| formula | space group | system | functional | result |
|---|---|---|---|---|
| ordered MgTe0.5Se0.5 | R3m | - | r2SCAN+rVV10 shifted to the HSE06 gap | calculated absorption onset relative to the band gap 0.53 eV; direct absorption edge (α = 10 μm⁻¹) 4.44 eV; direct absorption coefficient at 589 nm 0.00 per μm; ideal solar conversion efficiency of a 0.5 micron thick PV cell without phonon-assisted absorption 5.4 % |
| TmCrTeO6 | P-31c | - | r2SCAN+U | Weiss constant θ without 4f-electron moments -32 K |
| MgCrIr4Ga2 | P4/mmm | 193Ir Mössbauer spectrum | r2SCAN meta-GGA | Ir Mössbauer shift δ (w.r.t. Ir metal) -0.60 mm/s |
| Ba2MgAu4Ga3 | P-4m2 | - | r2SCAN meta-GGA | calculated VBM–CBM gap 0.0 eV |
| Ti3Rh12Sn | P4/mmm | - | r2SCAN meta-GGA | unscreened Drude plasma energy 4.59 eV; lowest principal unscreened plasma frequency 3.71 eV; lowest plasmon frequency 10.01 eV; plasmonic figure of merit −ε′/ε″ at 633 nm 0.14; fraction of incident sunlight absorbed by an opaque specimen 32 %; daylight transmittance of a 10 nm film 11 % |
| BaSrBr2F2 | P4mm | - | r2SCAN meta-GGA | average volume per atom 24 Å³ per atom |
| Y6GeSb3Se2 | C2/m | - | r2SCAN+rVV10 | occupation n_5s per Sb atom 1.5; occupied Sb 5s band center relative to the Fermi level -9.59 eV; occupation n_5p per Sb atom 3.9; occupied Sb 5p band center relative to the Fermi level -2.65 eV; occupation n_4p per Se atom 4.7; occupied Se 4p band center relative to the Fermi level -4.64 eV |
| PbMgCo2F8 | P2/m | - | r2SCAN+U | Mg–F nearest-neighbor distance 1.98 Å; Co–F nearest-neighbor distance 2.00 Å; Pb–F nearest-neighbor distance 2.37 Å |
| ordered ZrGe0.5Si0.5 | P21/m | - | r2SCAN meta-GGA | density of states at the Fermi energy 0.20 per eV per atom |
| XeNO3F | P21/c | - | r2SCAN+rVV10 | K/μ 1.94; speed of longitudinal sound waves 2.71 km s⁻¹; shear-wave speed c_s 1.50 km s⁻¹; mean sound speed 1.67 km s⁻¹; Debye temperature 198 K; minimum lattice contribution to the thermal conductivity 0.50 W/m·K |
| Sr2(SeO4)F2 | C2/c | - | HSE06 hybrid DFT | calculated VBM–CBM gap 6.2 eV |
| Li2BaMg(PO4)2 | P-3 | - | r2SCAN meta-GGA | E above hull 0.0 meV per atom; cohesive energy E_c 5.45 eV atom⁻¹; density 3.90 g/cc |